Simulation summary

A pair of substitutional tantalum (replacing copper) and interstitial boron atoms in copper (Fm3̄m) (108-site supercell, 2.16 Å apart, sharing 4 host neighbours, B beside 5 Cu) was studied in r2SCAN meta-GGA, where its minimum B-Cu distance equals 1.89 Å.